DFT results

CaMg2Bi2 [P-3m1], under biaxial strain of +1% in the (0001) plane, other dimensions fixed | PET-OMAD-S (machine-learned potential) | lowest optical phonon frequency at Γ (imaginary shown as negative): 56.04 1/cm